DFT results

We ran MACE-MPA-0 (machine-learned potential) on CdGeTeO6 (P312) and found that its ΔHf is -1.46 eV/atom.